Task: estimate the r2SCAN on r2SCAN+rVV10 geometries result for a C atom (in CHF2; bonded to H and 2 F, and to C of the surface) of reacted CF2 (turned into CHF2 (with H from the slab, on C)) on (101) surface of α-cristobalite SiO2 bearing 2.4 trimethylsiloxy and 2.4 OH groups per square nanometer (surface coverage 0.61 nm⁻²) (remark: one of several forms of this termination; other products may be lower).
Answer: net Bader charge of the carbon atom in the ground state 1.08 e, Bader charge of C with the core hole (hole charge included) 0.17 e and increase in the adsorbate's Bader electron population with the core hole (an overestimate of the charge transfer) 0.63